First-principles data

compound & space group & case & theory & remark & result \\
\hline
pair of neutral Al and Re atoms in vacuum & - & lowest-energy state found, μ > 0 for Re(δ+) polarity & scalar-relativistic r2SCAN & - & μ(R = 2 Å) 0.57 D; μ(R = 2.2 Å) 0.59 D \\
hydroxyl-terminated α-Al2O3(0001) at a bridging OH coverage of 15.3 nm⁻² & - & In atom (in C2H6In; bonded to 2 C, and to 2 O of the surface) of the adsorbed product of the step O-H* + InMe3 → O-InMe2* + CH4, surface coverage 0.73 nm⁻² & r2SCAN ΔSCF on r2SCAN+rVV10 geometries & not checked against measurements; the product may have lower forms & ΔCEBE(In 3d5/2) relative to In bonded to 3 C in gas-phase InMe3 -1.69 eV; initial-state part of the In 3d5/2 shift (relative to In bonded to 3 C in gaseous InMe3) -0.77 eV; final-state (screening) part of the In 3d5/2 shift (relative to In bonded to 3 C in gaseous InMe3) -0.92 eV \\
tetragonal InRuSc2 & P4/mmm & - & r2SCAN + Boltzmann transport with electron-phonon scattering & this method missed its lab check & phonon-limited electrical resistivity along a at 295 K 18.0 uOhm cm; phonon-limited electrical resistivity along c at 295 K 8.87 uOhm cm; phonon-limited electrical resistivity at 295 K from the direction-averaged conductivity 13.4 uOhm cm; electron mean free path λ at 295 K, from the ρλ product and the phonon-limited resistivity 13.4 nm \\
orthorhombic CuMg2 & Fddd & r2SCAN-optimized geometry with lattice parameters a < b < c & r²SCAN & - & a-axis ρ₀λ figure of merit in the constant-mean-free-path approximation 12.1 ×10⁻¹⁶ Ω m²; b-axis ρ₀λ figure of merit in the constant-mean-free-path approximation 13.9 ×10⁻¹⁶ Ω m²; ρ₀λ product along c (constant mean free path approximation) 17.2 ×10⁻¹⁶ Ω m²; resistivity × mean free path (constant MFP, based on direction-averaged conductivity) 14.1 ×10⁻¹⁶ Ω m² \\
cyclo-[CH(CH2CH3)CH2CH2CH2CH2] on Si-terminated NiSi2(111) & - & - & detailed balance with unit sticking on r2SCAN+rVV10//rev-vdW-DF2 & the same calculation in rev-vdW-DF2 missed its lab check on binding energies & base-10 logarithm of the desorption rate constant in s⁻¹ at 200 °C 11.5; base-10 logarithm of the desorption rate constant in s⁻¹ at 300 °C 12.3; base-10 logarithm of the desorption rate constant in s⁻¹ at 400 °C 12.9 \\
cubic Ir & Fm-3m & F at a vacancy trap site, fluorine with 9 Ir in its first coordination shell & PBEsol on rescaled r2SCAN geometries & not checked against measurements & Eb of interstitial F to the vacancy (no ZPE, Eb > 0 for attraction) 4.40 eV; vacancy trap binding energy for the fluorine interstitial (attraction positive, r2SCAN ZPVE included) 4.45 eV \\
HfO2-covered Si(001) & - & O atom (bonded to 4 Hf at 2.05 to 2.27 Å; 2.6 Å from the defect's centre; 4.4 Å into the amorphous HfO2 from the interface) at an O vacancy (charge 0; 4.2 Å into the amorphous HfO2 from the interface) in a stack & HSE06 ΔSCF & atoms' shifts narrowly missed their lab check; one small model of the interface & O 1s binding energy shift with respect to the same atom without the defect -0.01 eV \\
Si-O hydrolysis step in acidic wet etching of SiO2 (modeled by the Si(OSiH3)(OH)F-OSiH3 cluster) with aqueous H3O⁺ & - & associative attack at 1 molar etchant, with 3 more water molecules included explicitly & LC-ωPBE-D3(BJ)/SMD//B3LYP-D4 & this method missed its lab check; the change with temperature is unreliable; probably too high, as the hydronium must stay beside the bond & common logarithm of the transition-state theory (TST) rate per bond per second in 1 molar etchant at 80 °C -1.3; common logarithm of the transition-state theory (TST) rate per bond per second in 1 molar etchant at 160 °C -0.7 \\
one silicon atom incorporated in gamma-phase TiAl at the aluminum lattice site 2.7 Å below the (110) surface terminated by aluminum & - & indexing convention: 4 atoms per unit cell & BEEF-vdW on rescaled rev-vdW-DF2 geometries & the same calculation in rev-vdW-DF2 missed its lab check on pure metals & substitution energy E_sub (Si on the Al site, elemental solid reference states) -0.27 eV; energy change on moving the impurity to this site from an equivalent site 5.5 Å below the surface 0.05 eV \\
Nb-doped InGaZnO4 (R3m, 6.25% of Ga sites, 7.7×10²⁰ cm⁻³) & - & Ga and Zn on separate crystal planes, periodically arranged neutral dopants, cell fixed to the undoped r2SCAN one, site point group m, spin-orbit interaction omitted & LAK on r2SCAN geometries & not checked against measurements; another form is close in energy, and other methods may prefer it & ΔEV on doping (host-core aligned) -0.028 eV; retained spectral weight at the valence band maximum (VBM) 96 %; niobium character of the valence band edge 0.2 %; VBM exchange splitting ΔEex (minority − majority) 0.004 eV; CBM shift upon doping, with host-core alignment 0.039 eV; spectral weight retained by the conduction band edge 98 % \\
cubic ZnS & F-43m & 90° Shockley partial dislocation, slip vector 1/6⟨112⟩ on (111), dislocation line ∥ ⟨110⟩, minimum-energy core of those found, 18 Å between the two cores of the dipole & r²SCAN & the same calculation in HSE06 missed its lab check & topmost filled level over both cores, measured from the top of the bulk valence band, at a bulk gap of 2.71 eV 1.61 eV; lowest empty electronic level of the two cores, referenced to the bulk Ev (Eg,bulk = 2.71 eV) 2.13 eV \\
CCHCC(ads) → CCHC(ads) + C(ads) on Rh(211) & - & - & harmonic transition-state theory on RPBE//rev-vdW-DF2 & - & log10 of the forward rate constant in s⁻¹ at 200 °C 4.0; log10 of the forward rate constant in s⁻¹ at 300 °C 5.7; log10 of the forward rate constant in s⁻¹ at 400 °C 6.8; log10 of the reverse reaction rate per site in s⁻¹ at unit coverages and 300 °C 0.0 \\
gaseous ZrCl(OEt) & - & name: chloro(ethoxo)zirconium & ωB97M-V//ωB97X-D3(BJ) & the singlet is spin-contaminated, so the true gap may differ much; a ground state's spin is unsure & singlet energy relative to the triplet (without ZPE) 0.02 eV \\
P42/nmc-phase Hf0.5Zr0.5O2 whose cation sites are 9.38% Ba and whose O sites are 4.69% vacant, the vacancies compensating the dopant & - & fully relaxed, single Zr15Hf14Ba3O61 SQS & r2SCAN+rVV10 & the tetragonal cell is distorted, and is tetragonal only on average & effective coordination number of barium 7.5; mean bond length around Ba 2.599 Å; effective coordination number of hafnium 6.6; mean bond length around Hf 2.134 Å; effective coordination number of zirconium 6.7; mean bond length around Zr 2.156 Å \\
hafnon (HfSiO4) & - & P_Si-N_O pair, charge -2, Cs symmetry, atom: the defect's P, with 1 N, 2 O and 1 Si as neighbours & r²SCAN & - & Einstein frequency along the stiffest axis (all other atoms fixed) 753 cm^-1; Einstein wavenumber along the intermediate principal axis (all other atoms fixed) 554 cm^-1; lowest principal Einstein frequency of the atom with the rest of the lattice held fixed 522 cm^-1 \\
H-saturated Si0.5Ge0.5(100)-(2×1) with one H per dimerized surface atom & - & band of the bend of GeH bonded to Ge and two Si (2 modes per cell) at the reacting site before the step Si-H* + HfCl4 → Si-HfCl3* + HCl, in-plane cell area of 1.2 nm² & GGA-PBEsol & one random arrangement of the alloy & mean harmonic wavenumber weighted by IR intensity 537 cm^-1 \\
amorphous silicon oxycarbide with 9% C and no H (modelled as Si42C10O64) & - & reaction Si-C + NH3 → Si-NH2 + H-C of one molecule with one Si-C bond, mean over 3 typical bonds & PBE0-D3(BJ) on r2SCAN+rVV10 geometries & barely checked against measurements; the glass is a bond-switching model; probably about 0.2 eV too low, to judge by coupled cluster on molecules & transition-state energy relative to the gas-phase molecule and pristine glass 3.18 eV \\
zero-bias (short-circuit) wurtzite AlN(0001) capacitor with two MoO2-terminated SrMoO3(001) contacts & - & 8 cation planes thick, cubic perovskite SrMoO3 strained to fit the film, single domain & TASK on r2SCAN+rVV10 geometries & the same calculation in HSE06 missed its lab check; an electrode reconstructed; an interface reacted; sensitive to spin & Φn (P pointing away from the interface) 4.49 eV; n-type Schottky barrier with polarisation pointing towards the interface 3.02 eV; hole injection barrier at the electrode from which the polarization points away 1.48 eV; p-type SBH (polarization into the interface) 2.95 eV \\
orthorhombic Sn6Ru3Ba & Cmcm & geometry optimized at the r²SCAN level, axis convention c < a < b & r2SCAN + SOC & - & areal ballistic conductance for transport normal to the (001) plane 0.299 ×10¹⁵ S/m²; areal ballistic conductance for transport normal to the (100) plane 0.182 ×10¹⁵ S/m²; areal ballistic conductance for transport normal to the (010) plane 0.0489 ×10¹⁵ S/m²; areal ballistic conductance for transport normal to the (110) plane 0.175 ×10¹⁵ S/m²; areal ballistic conductance for transport normal to the (101) plane 0.282 ×10¹⁵ S/m²; areal ballistic conductance for transport normal to the (011) plane 0.294 ×10¹⁵ S/m² \\
gaseous sulfur hexafluoride (SF6) & - & F atom (bonded to S; one of 6 alike), isolated-molecule calculation & r2SCAN+rVV10 & - & d(F–S) 1.57 Å \\
the gas-phase dissociative ionization e⁻ + HfS2 → HfS⁺ + S + 2 e⁻ & - & - & PBE0-D3(BJ)//ωB97X-D3(BJ) & not checked against measurements & thermodynamic threshold (T = 0 K) 12.18 eV \\
organosilicate glass (SiCOH) with CH3/Si = 1/3 (Si30C10O55H30 model) & - & one Ne atom & r2SCAN on r2SCAN+rVV10 geometries & not checked against measurements; the glass is a bond-switching model & solution energy E_sol at the lowest-energy site (gas-phase reference, negative = bound, median over 5 simulation cells) -0.06 eV \\
2H-WSe2 & - & point defect Ge_Se & r2SCAN+rVV10 with HSE06 band edges & - & ZPL of the conduction-band-to-defect transition (initial charge state 0) 1.03 eV; Franck–Condon shift for electron capture at charge 0 0.32 eV; mean energy of the phonons coupled to electron capture by a center of charge 0 21 meV; Huang–Rhys factor (lower bound) for electron capture in the 0 charge state 15.0; configuration-coordinate crossing-point barrier for electron capture by the 0 charge state 0.40 eV; PL band width W(300 K) for electron capture by the 0 state 0.31 eV \\
ZrO2 & P42/nmc & Rh on Zr's site & r2SCAN with HSE06 band edges & less sure for a partly filled d or f shell; the host's gap may be too narrow & charge-state transition level (0/−) referenced to the VBM 2.75 eV; charge-state transition level (0/−) under the CBM 2.96 eV; charge-state transition level (−/3−) referenced to the VBM 3.71 eV; charge-state transition level (−/3−) under the CBM 1.99 eV; charge-state transition level (3−/5−) referenced to the VBM 4.82 eV; charge-state transition level (3−/5−) under the CBM 0.89 eV \\
Fe adatom on free-standing O-doped 1H-WS2 monolayer (one upper-face S replaced by O) & - & adsorption site on approach from below & r2SCAN+rVV10 & - & atoms-in-molecules (AIM) charge on Fe 0.67 e; Hirshfeld moment on Fe 2.28 Bohr magnetons; total magnetization 2 Bohr magnetons; minimum Fe–S separation 2.14 Å; minimum Fe–W separation 2.53 Å \\
a-InGaZnO (In:Ga:Zn = 1:1:2) & - & In atom (neighbours O at 2.09, 2.16, 2.16, 2.31 and 2.57 Å; nearest metal Ga at 3.18 Å; 2.05 Å from the defect) with the most spin in its sphere at an O vacancy holding one H (charge 0; as H on metal; the missing O was bonded to 1 In, 1 Ga and 2 Zn; nearest metals In at 2.0 Å, In at 2.0 Å, Zn at 2.1 Å, Ga at 2.6 Å and Zn at 3.3 Å) & r²SCAN & not checked against measurements; a learned potential made the glass; it may ionize in a larger cell; this method's Ga and In couplings were 30 to 70% too small in two measured radicals; the isotropic part lacks core polarization; this form is never the stable one in HSE06 & ¹¹⁵In isotropic hyperfine coupling constant 1971 MHz; ¹¹⁵In A-tensor principal value (smallest by absolute value) 1923 MHz; second-strongest principal hyperfine coupling to the indium-115 nucleus 1928 MHz; largest-magnitude principal value of the ¹¹⁵In hyperfine tensor 2063 MHz \\
monoclinic ZrTe3 & P21/m & r2SCAN-relaxed structure, b < a < c & HSE06 + Boltzmann transport with a constant mean free path & the same calculation in r2SCAN missed its lab check; without dispersion, so weakly bound layers or chains may lie too far apart; so anisotropic that a polycrystal's value can lie far from the mean; numerically unsure, as it hardly conducts in one direction & Hall carrier density at 295 K from the absolute value of the average Hall coefficient 0.147 ×10²² cm⁻³ \\
[VOF3(H2O)]− in water & - & distorted trigonal bipyramidal, doublet & B3LYP-D4/C-PCM with no outer waters & - & highest ν_harm 3818 cm^-1 \\
amorphous In-Ga-Zn oxide (In:Ga:Zn = 5:1:3) & - & Zn atom (neighbours O at 1.94, 2.01 and 2.14 Å; nearest metal Ga at 2.87 Å; 2.02 Å from the defect) with the most spin in its sphere at an O vacancy (charge +1; the missing O was bonded to 2 In and 2 Zn; nearest metals Zn at 2.0 Å, Zn at 2.0 Å, In at 2.5 Å, In at 2.7 Å and Zn at 2.8 Å) & r²SCAN & not checked against measurements; a learned potential made the glass; it may ionize in a larger cell; the isotropic part lacks core polarization; this form is never the stable one in HSE06 & isotropic ⁶⁷Zn hyperfine coupling constant 368 MHz; smallest-magnitude ⁶⁷Zn A-tensor principal component 359 MHz; ⁶⁷Zn hyperfine principal value (intermediate in magnitude) 361 MHz; ⁶⁷Zn hyperfine principal value (largest in magnitude) 384 MHz \\
P21/c HfO2 with 9.38% of the cations replaced by Ce & - & fully relaxed, single Hf29Ce3O64 SQS & r2SCAN+rVV10 & not checked against measurements & tr(ε∞)/3 4.78 \\
single interstitial Cu atom in a-GeSe & - & net charge -1, Fermi energy at midgap, cell average over ground-state sites & r2SCAN+rVV10 on r2SCAN geometries & not checked against measurements; a learned potential made the glass & solution energy referenced to bulk Cu -0.06 eV; solution energy referenced to the isolated Cu atom -4.19 eV \\
gas-phase reaction Al(hfac)(CH3)2 → Al(CF2C(O)CHC(CF3)O)(CH3) + CH3F & - & hfac: hexafluoroacetylacetonate & ωB97M(2)//PBE0-D3(BJ) & not checked against measurements & reaction enthalpy ΔrH at T = 298 K 144.0 kJ/mol \\